Simulation summary

[r2SCAN] InGaZnO₄ with an amorphous structure, O atom (bonded to 4 In; 3.52 Å from the defect) at interstitial H (charge +1; as a hydroxyl; nearest metals Ga at 2.4 Å, In at 2.5 Å, In at 2.7 Å, In at 2.9 Å and In at 3.0 Å) (remark: not checked against measurements; a learned potential made the glass; without the cell's charged background, about 0.2 eV higher per unit of positive charge; with the core hole its sign may differ): initial-state contribution to the O 1s binding energy shift from the average over O atoms in the defect-free film = 0.34 eV, initial-state O 1s core-level binding energy shift relative to the same atom in the defect-free structure = 0.06 eV